{"compound": "SnC", "space_group": "P63/mmc", "method": "DFT (LDA)", "volume [Å³/atom]": 20}
{"compound": "BST50 (BaSrTi2O6)", "space_group": "Fm-3m, #225", "system": "+0.75% strain applied along the [111] axis", "method": "DFT-PBEsol", "energy relative to the unstrained cell [meV/atom]": 0.605, "uniaxial stress, positive in tension [GPa]": 2.216}
{"compound": "Ti3NbC4", "space_group": "R-3m, #166", "method": "MACE-MPA-0 (machine-learned potential)", "elastic constant C44 [GPa]": 220.1}
{"compound": "NbHf2TiO8", "space_group": "Cmm2, #35", "method": "DFT-PBEsol", "density of states within about 0.4 eV of the Fermi level [states/eV per atom]": 0.401, "spin polarisation near the Fermi level [%]": 47.83, "largest spin moment on one atom [μB]": 0.340}
{"compound": "TiSn3S8", "system": "sheet, on the lattice of ZrSn3S8", "method": "DFT-PBEsol", "hole mass (harmonic mean over directions) [m_e]": 0.324}
{"compound": "aluminium niobate (AlNbO4)", "space_group": "Pnc2, #30", "method": "AM05", "lowest optical phonon at the zone centre (negative if imaginary) [cm⁻¹]": 142.2}
{"compound": "Ga2CO", "space_group": "P-6m2, #187", "method": "DFT (LDA)", "volume [Å³/atom]": 11}
{"compound": "RuHfSi", "space_group": "F-43m, #216", "method": "DFT-r2SCAN", "volume [Å³/atom]": 18}